Relaxed structures from a DFT study of GaN (F-43m); in tension along [100]

They can include metastable forms, forms that only their symmetry keeps from distorting, and reference structures, such as a clean host or a free molecule. Many lattices were held, and may come from another functional.

The crystal (GaN), relaxed in r2SCAN with its tensile strain held at 1% and its other strains free:
{"group": "I-4m2", "cell": {"a": 3.174, "c": 4.549}, "sites": [["Ga", "2a", 0, 0, 0], ["N", "2d", 0, 0.5, 0.75]]}

The crystal (GaN), relaxed in r2SCAN with its tensile strain held at 2.5% and its other strains free:
{"group": "I-4m2", "cell": {"a": 3.158, "c": 4.617}, "sites": [["Ga", "2a", 0, 0, 0], ["N", "2d", 0, 0.5, 0.75]]}

The crystal (GaN), relaxed in r2SCAN with its tensile strain held at 5% and its other strains free:
{"group": "I-4m2", "cell": {"a": 3.133, "c": 4.73}, "sites": [["Ga", "2a", 0, 0, 0], ["N", "2d", 0, 0.5, 0.75]]}

The crystal (GaN), relaxed in r2SCAN with its tensile strain held at 7.5% and its other strains free:
{"group": "I-4m2", "cell": {"a": 3.111, "c": 4.842}, "sites": [["Ga", "2a", 0, 0, 0], ["N", "2d", 0, 0.5, 0.75]]}

The crystal (GaN), relaxed in r2SCAN with its tensile strain held at 10% and its other strains free:
{"group": "I-4m2", "cell": {"a": 3.091, "c": 4.955}, "sites": [["Ga", "2a", 0, 0, 0], ["N", "2d", 0, 0.5, 0.75]]}

The crystal (GaN), relaxed in r2SCAN with its tensile strain held at 12.5% and its other strains free:
{"group": "I-4m2", "cell": {"a": 3.073, "c": 5.067}, "sites": [["Ga", "2a", 0, 0, 0], ["N", "2d", 0, 0.5, 0.75]]}

The crystal (GaN), relaxed in r2SCAN with its tensile strain held at 15% and its other strains free:
{"group": "I-4m2", "cell": {"a": 3.058, "c": 5.18}, "sites": [["Ga", "2a", 0, 0, 0], ["N", "2d", 0, 0.5, 0.75]]}

The crystal (GaN), relaxed in r2SCAN with its tensile strain held at 17.5% and its other strains free:
{"group": "I-4m2", "cell": {"a": 3.046, "c": 5.293}, "sites": [["Ga", "2a", 0, 0, 0], ["N", "2d", 0, 0.5, 0.75]]}

The crystal (GaN), relaxed in r2SCAN with its tensile strain held at 20% and its other strains free:
{"group": "I-4m2", "cell": {"a": 3.035, "c": 5.405}, "sites": [["Ga", "2a", 0, 0, 0], ["N", "2d", 0, 0.5, 0.75]]}

The crystal (GaN), relaxed in r2SCAN with its tensile strain held at 22.5% and its other strains free:
{"group": "I-4m2", "cell": {"a": 3.027, "c": 5.518}, "sites": [["Ga", "2a", 0, 0, 0], ["N", "2d", 0, 0.5, 0.75]]}

The crystal (GaN), relaxed in r2SCAN with its tensile strain held at 25% and its other strains free:
{"group": "I-4m2", "cell": {"a": 3.021, "c": 5.63}, "sites": [["Ga", "2a", 0, 0, 0], ["N", "2d", 0, 0.5, 0.75]]}

The crystal (GaN), relaxed in r2SCAN with its tensile strain held at 27.5% and its other strains free:
{"group": "I-4m2", "cell": {"a": 3.018, "c": 5.743}, "sites": [["Ga", "2a", 0, 0, 0], ["N", "2d", 0, 0.5, 0.75]]}

The crystal (GaN), relaxed in r2SCAN with its tensile strain held at 30% and its other strains free:
{"group": "I-4m2", "cell": {"a": 3.015, "c": 5.856}, "sites": [["Ga", "2a", 0, 0, 0], ["N", "2d", 0, 0.5, 0.75]]}

The crystal (GaN), relaxed in r2SCAN with its tensile strain held at 32.5% and its other strains free:
{"group": "I-4m2", "cell": {"a": 3.013, "c": 5.968}, "sites": [["Ga", "2a", 0, 0, 0], ["N", "2d", 0, 0.5, 0.75]]}

The crystal (GaN), relaxed in r2SCAN with its tensile strain held at 35% and its other strains free:
{"group": "I-4m2", "cell": {"a": 3.013, "c": 6.081}, "sites": [["Ga", "2a", 0, 0, 0], ["N", "2d", 0, 0.5, 0.75]]}

The crystal (GaN), relaxed in r2SCAN with its tensile strain held at 37.5% and its other strains free:
{"group": "I-4m2", "cell": {"a": 3.015, "c": 6.193}, "sites": [["Ga", "2a", 0, 0, 0], ["N", "2d", 0, 0.5, 0.75]]}

The crystal (GaN), relaxed in r2SCAN with its tensile strain held at 40% and its other strains free:
{"group": "I-4m2", "cell": {"a": 3.018, "c": 6.306}, "sites": [["Ga", "2a", 0, 0, 0], ["N", "2d", 0, 0.5, 0.75]]}

The crystal (GaN), relaxed in r2SCAN with its tensile strain held at 45% and its other strains free:
{"group": "I-4m2", "cell": {"a": 3.019, "c": 6.531}, "sites": [["Ga", "2a", 0, 0, 0], ["N", "2d", 0, 0.5, 0.75]]}

The crystal (GaN), relaxed in r2SCAN with its tensile strain held at 47.5% and its other strains free:
{"group": "I-4m2", "cell": {"a": 3.013, "c": 6.644}, "sites": [["Ga", "2a", 0, 0, 0], ["N", "2d", 0, 0.5, 0.75]]}

The crystal (GaN), relaxed in r2SCAN with its tensile strain held at 42.5% and its other strains free:
{"group": "I-4m2", "cell": {"a": 3.018, "c": 6.419}, "sites": [["Ga", "2a", 0, 0, 0], ["N", "2d", 0, 0.5, 0.75]]}

The crystal (GaN), relaxed in PBEsol with its tensile strain held at 1% and its other strains free:
{"group": "I-4m2", "cell": {"a": 3.172, "c": 4.547}, "sites": [["Ga", "2a", 0, 0, 0], ["N", "2d", 0, 0.5, 0.75]]}

The crystal (GaN), relaxed in PBEsol with its tensile strain held at 2.5% and its other strains free:
{"group": "I-4m2", "cell": {"a": 3.156, "c": 4.615}, "sites": [["Ga", "2a", 0, 0, 0], ["N", "2d", 0, 0.5, 0.75]]}

The crystal (GaN), relaxed in PBEsol with its tensile strain held at 5% and its other strains free:
{"group": "I-4m2", "cell": {"a": 3.132, "c": 4.727}, "sites": [["Ga", "2a", 0, 0, 0], ["N", "2d", 0, 0.5, 0.75]]}

The crystal (GaN), relaxed in PBEsol with its tensile strain held at 7.5% and its other strains free:
{"group": "I-4m2", "cell": {"a": 3.108, "c": 4.84}, "sites": [["Ga", "2a", 0, 0, 0], ["N", "2d", 0, 0.5, 0.75]]}

The crystal (GaN), relaxed in PBEsol with its tensile strain held at 10% and its other strains free:
{"group": "I-4m2", "cell": {"a": 3.088, "c": 4.952}, "sites": [["Ga", "2a", 0, 0, 0], ["N", "2d", 0, 0.5, 0.75]]}

The crystal (GaN), relaxed in PBEsol with its tensile strain held at 12.5% and its other strains free:
{"group": "I-4m2", "cell": {"a": 3.07, "c": 5.065}, "sites": [["Ga", "2a", 0, 0, 0], ["N", "2d", 0, 0.5, 0.75]]}

The crystal (GaN), relaxed in PBEsol with its tensile strain held at 15% and its other strains free:
{"group": "I-4m2", "cell": {"a": 3.055, "c": 5.178}, "sites": [["Ga", "2a", 0, 0, 0], ["N", "2d", 0, 0.5, 0.75]]}

The crystal (GaN), relaxed in PBEsol with its tensile strain held at 17.5% and its other strains free:
{"group": "I-4m2", "cell": {"a": 3.041, "c": 5.29}, "sites": [["Ga", "2a", 0, 0, 0], ["N", "2d", 0, 0.5, 0.75]]}

The crystal (GaN), relaxed in PBEsol with its tensile strain held at 20% and its other strains free:
{"group": "I-4m2", "cell": {"a": 3.031, "c": 5.403}, "sites": [["Ga", "2a", 0, 0, 0], ["N", "2d", 0, 0.5, 0.75]]}

The crystal (GaN), relaxed in PBEsol with its tensile strain held at 22.5% and its other strains free:
{"group": "I-4m2", "cell": {"a": 3.022, "c": 5.515}, "sites": [["Ga", "2a", 0, 0, 0], ["N", "2d", 0, 0.5, 0.75]]}

The crystal (GaN), relaxed in PBEsol with its tensile strain held at 25% and its other strains free:
{"group": "I-4m2", "cell": {"a": 3.016, "c": 5.628}, "sites": [["Ga", "2a", 0, 0, 0], ["N", "2d", 0, 0.5, 0.75]]}

The crystal (GaN), relaxed in PBEsol with its tensile strain held at 27.5% and its other strains free:
{"group": "I-4m2", "cell": {"a": 3.011, "c": 5.74}, "sites": [["Ga", "2a", 0, 0, 0], ["N", "2d", 0, 0.5, 0.75]]}

The crystal (GaN), relaxed in PBEsol with its tensile strain held at 30% and its other strains free:
{"group": "I-4m2", "cell": {"a": 3.009, "c": 5.853}, "sites": [["Ga", "2a", 0, 0, 0], ["N", "2d", 0, 0.5, 0.75]]}

The crystal (GaN), relaxed in PBEsol with its tensile strain held at 32.5% and its other strains free:
{"group": "I-4m2", "cell": {"a": 3.005, "c": 5.965}, "sites": [["Ga", "2a", 0, 0, 0], ["N", "2d", 0, 0.5, 0.75]]}

The crystal (GaN), relaxed in PBEsol with its tensile strain held at 35% and its other strains free:
{"group": "I-4m2", "cell": {"a": 3.005, "c": 6.078}, "sites": [["Ga", "2a", 0, 0, 0], ["N", "2d", 0, 0.5, 0.75]]}

The crystal (GaN), relaxed in PBEsol with its tensile strain held at 37.5% and its other strains free:
{"group": "I-4m2", "cell": {"a": 3.005, "c": 6.191}, "sites": [["Ga", "2a", 0, 0, 0], ["N", "2d", 0, 0.5, 0.75]]}

The crystal (GaN), relaxed in PBEsol with its tensile strain held at 42.5% and its other strains free:
{"group": "I-4m2", "cell": {"a": 3.001, "c": 6.416}, "sites": [["Ga", "2a", 0, 0, 0], ["N", "2d", 0, 0.5, 0.75]]}

The crystal (GaN), relaxed in PBEsol with its tensile strain held at 45% and its other strains free:
{"group": "I-4m2", "cell": {"a": 2.992, "c": 6.528}, "sites": [["Ga", "2a", 0, 0, 0], ["N", "2d", 0, 0.5, 0.75]]}

The crystal (GaN), relaxed in PBEsol with its tensile strain held at 40% and its other strains free:
{"group": "I-4m2", "cell": {"a": 3.002, "c": 6.303}, "sites": [["Ga", "2a", 0, 0, 0], ["N", "2d", 0, 0.5, 0.75]]}

The crystal (GaN), relaxed in RPBE with its tensile strain held at 1% and its other strains free:
{"group": "I-4m2", "cell": {"a": 3.232, "c": 4.632}, "sites": [["Ga", "2a", 0, 0, 0], ["N", "2d", 0, 0.5, 0.75]]}

The crystal (GaN), relaxed in RPBE with its tensile strain held at 2.5% and its other strains free:
{"group": "I-4m2", "cell": {"a": 3.217, "c": 4.701}, "sites": [["Ga", "2a", 0, 0, 0], ["N", "2d", 0, 0.5, 0.75]]}

The crystal (GaN), relaxed in RPBE with its tensile strain held at 5% and its other strains free:
{"group": "I-4m2", "cell": {"a": 3.193, "c": 4.815}, "sites": [["Ga", "2a", 0, 0, 0], ["N", "2d", 0, 0.5, 0.75]]}

The crystal (GaN), relaxed in RPBE with its tensile strain held at 7.5% and its other strains free:
{"group": "I-4m2", "cell": {"a": 3.172, "c": 4.93}, "sites": [["Ga", "2a", 0, 0, 0], ["N", "2d", 0, 0.5, 0.75]]}

The crystal (GaN), relaxed in RPBE with its tensile strain held at 10% and its other strains free:
{"group": "I-4m2", "cell": {"a": 3.153, "c": 5.045}, "sites": [["Ga", "2a", 0, 0, 0], ["N", "2d", 0, 0.5, 0.75]]}

The crystal (GaN), relaxed in RPBE with its tensile strain held at 12.5% and its other strains free:
{"group": "I-4m2", "cell": {"a": 3.137, "c": 5.159}, "sites": [["Ga", "2a", 0, 0, 0], ["N", "2d", 0, 0.5, 0.75]]}

The crystal (GaN), relaxed in RPBE with its tensile strain held at 15% and its other strains free:
{"group": "I-4m2", "cell": {"a": 3.123, "c": 5.274}, "sites": [["Ga", "2a", 0, 0, 0], ["N", "2d", 0, 0.5, 0.75]]}

The crystal (GaN), relaxed in RPBE with its tensile strain held at 17.5% and its other strains free:
{"group": "I-4m2", "cell": {"a": 3.113, "c": 5.389}, "sites": [["Ga", "2a", 0, 0, 0], ["N", "2d", 0, 0.5, 0.75]]}

The crystal (GaN), relaxed in RPBE with its tensile strain held at 20% and its other strains free:
{"group": "I-4m2", "cell": {"a": 3.104, "c": 5.503}, "sites": [["Ga", "2a", 0, 0, 0], ["N", "2d", 0, 0.5, 0.75]]}

The crystal (GaN), relaxed in RPBE with its tensile strain held at 22.5% and its other strains free:
{"group": "I-4m2", "cell": {"a": 3.098, "c": 5.618}, "sites": [["Ga", "2a", 0, 0, 0], ["N", "2d", 0, 0.5, 0.75]]}

The crystal (GaN), relaxed in RPBE with its tensile strain held at 25% and its other strains free:
{"group": "I-4m2", "cell": {"a": 3.094, "c": 5.732}, "sites": [["Ga", "2a", 0, 0, 0], ["N", "2d", 0, 0.5, 0.75]]}

The crystal (GaN), relaxed in RPBE with its tensile strain held at 27.5% and its other strains free:
{"group": "I-4m2", "cell": {"a": 3.091, "c": 5.847}, "sites": [["Ga", "2a", 0, 0, 0], ["N", "2d", 0, 0.5, 0.75]]}

The crystal (GaN), relaxed in RPBE with its tensile strain held at 30% and its other strains free:
{"group": "I-4m2", "cell": {"a": 3.089, "c": 5.962}, "sites": [["Ga", "2a", 0, 0, 0], ["N", "2d", 0, 0.5, 0.75]]}

The crystal (GaN), relaxed in RPBE with its tensile strain held at 32.5% and its other strains free:
{"group": "I-4m2", "cell": {"a": 3.089, "c": 6.076}, "sites": [["Ga", "2a", 0, 0, 0], ["N", "2d", 0, 0.5, 0.75]]}

The crystal (GaN), relaxed in RPBE with its tensile strain held at 35% and its other strains free:
{"group": "I-4m2", "cell": {"a": 3.092, "c": 6.191}, "sites": [["Ga", "2a", 0, 0, 0], ["N", "2d", 0, 0.5, 0.75]]}

The crystal (GaN), relaxed in RPBE with its tensile strain held at 37.5% and its other strains free:
{"group": "I-4m2", "cell": {"a": 3.095, "c": 6.306}, "sites": [["Ga", "2a", 0, 0, 0], ["N", "2d", 0, 0.5, 0.75]]}

The crystal (GaN), relaxed in RPBE with its tensile strain held at 42.5% and its other strains free:
{"group": "I-4m2", "cell": {"a": 3.098, "c": 6.535}, "sites": [["Ga", "2a", 0, 0, 0], ["N", "2d", 0, 0.5, 0.75]]}

The crystal (GaN), relaxed in RPBE with its tensile strain held at 45% and its other strains free:
{"group": "I-4m2", "cell": {"a": 3.095, "c": 6.65}, "sites": [["Ga", "2a", 0, 0, 0], ["N", "2d", 0, 0.5, 0.75]]}

The crystal (GaN), relaxed in RPBE with its tensile strain held at 40% and its other strains free:
{"group": "I-4m2", "cell": {"a": 3.096, "c": 6.42}, "sites": [["Ga", "2a", 0, 0, 0], ["N", "2d", 0, 0.5, 0.75]]}
